Calculated properties

Task: estimate the r²SCAN on r²SCAN+rVV10 geometries result for a surface Ru atom (bonded to 9 Ru, and to Cl and Ti of the adsorbate; 1.2 Å below the adsorbate-free surface's top heavy atom) beside intact adsorbed TiCl4 on O(2×2)/Ru(0001) surface with hcp-site O at 1/4 ML coverage (coverage 0.99 per nm²) (remark: partly dissociated, with a bond stretched by over 18%; at best metastable, as a reacted form is lower; a bond of the surface opens).
Answer: net Bader charge of the ruthenium atom in the ground state -0.01 e and atoms-in-molecules (AIM) charge on Ru with the core vacancy present and its charge counted -0.28 e